Calculated properties

When RhHg2KF8 (space group P2/m, monoclinic) is calculated with r2SCAN, the energy above the convex hull is 42 meV per atom, the energy of cohesion is 3.09 eV/atom, the density is 6.72 g cm⁻³ and the formation energy with SOC is -1.894 eV/atom.
We ran r2SCAN on Ni5Mn (space group Cmmm, orthorhombic) and found that its net magnetization is 1.24 T and its electron spin polarisation at εF is -50 %.